## MnPd5As (P4/mmm), spins up-up-down
LDA results
computed bandgap: 0.00 eV

## Ti5Pt3Ni2Ge5 (C2), at 15 GPa
GW (G₀W₀@r²SCAN) results
computed bandgap: 1.10 eV

## Co21NiPt2 (Immm)
r²SCAN results
computed bandgap: 0.00 eV

## CuGe2As3 (Cc), at 1 GPa
PBEsol+D3 results
computed bandgap: 0.00 eV